- MnAuAg (I4mm), (110) surface, 4.7 Å film: r²SCAN magnetic moment per atom 1.51 μB/atom
- Ta<sub>2</sub>GaC MAX phase (P6<sub>3</sub>/mmc, #194), point defect Ge<sub>C</sub>, substituted fraction x = 1/8: optB88-vdW density of electronic states g(E) within roughly 0.4 eV on either side of the Fermi level 0.414 states/eV per atom
- CaZn3Ge2 (C2/m), (100) surface, 14.4 Å film: HSE12s WF 4.23 eV
- Tl<sub>2</sub>HfCl<sub>4</sub>I<sub>2</sub> (C2/m, #12): r²SCAN shear modulus (VRH average) 5.01 GPa, Hill-averaged Young's modulus 13.37 GPa, maximum zone-centre phonon frequency ω<sub>max</sub> of the modelled cell 316.1 cm⁻¹, Poisson's ratio (Hill) 0.335, polycrystalline longitudinal sound velocity 1.917 km/s, polycrystalline shear wave velocity 0.954 km/s
- AgBC<sub>4</sub>N<sub>4</sub> (P-43m, #215), point defect Zn<sub>Ag</sub>, with 14.3% zinc: HSE06 computed max. energy gap near E<sub>F</sub> 5.403 eV, computed occupied-unoccupied gap 0.000 eV, total spin moment per cell 1 Bohr magnetons, largest atomic spin magnetic moment 0.035 Bohr magnetons
- LiFe<sub>3</sub>C (Pm-3m, #221): vdW-DF-C09 density of electronic states g(E) within roughly 0.4 eV on either side of the Fermi level 0.843 states/eV per atom, spin polarization around the Fermi energy -60.31 %, largest atomic spin magnetic moment 1.696 Bohr magnetons
- Ge<sub>2</sub>Si (C222<sub>1</sub>, #20), point defect Ge<sub>Si</sub><sup>0</sup>, 24-site supercell, μ_Ge at the Ge-rich limit: PET-MAD-S 1.6 (machine-learned potential) formation energy 0.61 eV
- BaPbHgO<sub>2</sub>Br<sub>2</sub> (Cm, #8), point defect Br<sub>Pb</sub><sup>0</sup>, 28-atom supercell: DD-r2SCANH computed max. energy gap near E<sub>F</sub> 2.711 eV, computed occupied-unoccupied gap 2.711 eV, total spin moment per cell 1 Bohr magnetons, largest atomic spin magnetic moment 0.595 Bohr magnetons
- Ta<sub>5</sub>Ru<sub>6</sub>Cu (Immm, #71), point defect Va<sub>Ta</sub><sup>0</sup> (site 1 of 3), 24-atom supercell: HSE06 density of electronic states g(E) within roughly 0.4 eV on either side of the Fermi level 0.225 states/eV per atom
- Nb<sub>8</sub>V<sub>2</sub>Mo (C2/m, #12), (100)-oriented surface, slab thickness = 22.6 Å: HSE06 WF 4.06 eV
- Ca2GeO4 (Fddd), Sb substituting for Ge, 1 in 6: rev-vdW-DF2 total spin moment per cell 0.959 Bohr magnetons, largest atomic spin magnetic moment 0.144 Bohr magnetons
- HfSn<sub>2</sub>S<sub>3</sub>Se<sub>3</sub> (R3, #146), point defect Va<sub>Hf</sub><sup>0</sup>, 36-atom supercell: r2SCAN+D3(BJ) total spin moment per cell 4 Bohr magnetons, largest atomic spin magnetic moment 0.590 Bohr magnetons
- lautite (CuAsS), point defect Fe<sub>Cu</sub>, substituted fraction x = 1/8: PBEsol ΔE<sub>sub</sub> 0.51 eV
- clinohedrite (CaH<sub>2</sub>ZnSiO<sub>5</sub>), point defect N<sub>O</sub> (site 5 of 5), substituted fraction x = 1/20: evGW@r2SCAN computed occupied-unoccupied gap 4.428 eV
- ZrNbW<sub>2</sub>N<sub>4</sub> (P-6m2, #187), (11-20)-oriented surface, slab thickness = 7.3 Å: PBEsol E<sub>surf</sub> 2.14 J m-2
- In2Al2BAs5 (R3m), (11-20) surface, 4.0 Å film: r2SCAN+D3(BJ)-ATM (remark: doubtful: it includes the strain energy of another functional's geometry) E<sub>surf</sub> 0.49 J m-2